DFT results

GFN1-xTB (tight binding) run on As1 B5 P3 Sb1 (space group R3m), strained +5.4% in shear between [1-100] and [0001] finished: computed electronic band gap = 0.62 eV